First-principles data

formula & space group & case & method & remark & result \\
\hline
ordered In$_{0.8}$Ga$_{0.2}$P & R3m & (11-20) facet, 6.1 Å film & r2SCAN+D3(BJ)-ATM & - & ionization potential 5.5 eV \\
ordered Hf$_{0.5}$Ti$_{0.5}$Si$_{2}$ & F222 & (110) facet, 8.5 Å film & PBE & - & DOS within ~0.2 eV of E$_{F}$ 0.585 states/eV per atom \\
SnSi2Ge3 & P3m1 & - & PBE & - & DOS within ~0.4 eV of E$_{F}$ 0.075 states/eV per atom \\
Al$_{2}$PbS$_{4}$ & Cccm & point defect H$_{\mathrm{i}}^{×}$, 28-atom cell, from the pure elements & PBE & doubtful: it includes the strain energy of another functional's geometry & E$_{form}$ 2.0 eV \\
InPd$_{2}$La & P6$_{3}$/mmc & (10-10) facet, 4.0 Å film & PBEsol & - & DOS within ~0.2 eV of E$_{F}$ 0.732 states/eV per atom \\
Si4Sn3Ge & P-43m & - & r²SCAN & - & polycrystalline shear wave velocity 3.242 km s⁻¹; Debye temperature from elastic constants 362.2 K \\
hafnium monocarbide & - & (001) slab, about 12 Å thick & r²SCAN & - & DOS within ~0.2 eV of E$_{F}$ 0.127 states/eV per atom \\
Ni$_{2}$Pd & P-3m1 & (10-10) facet, 11.4 Å film & PBE & doubtful & DOS within ~0.2 eV of E$_{F}$ 1.657 states/eV per atom; maximum atom-resolved spin moment 0.837 μ_B \\